Calculated properties

diffusion of the pair of substitutional Mo and a vacancy on Al sites along the Σ3 (111)[1-10] symmetric tilt grain boundary in CsCl-type IrAl / RPBE (remark: not checked against measurements) / [1-10] migration barrier 1.85 eV / [11-2] migration barrier 1.85 eV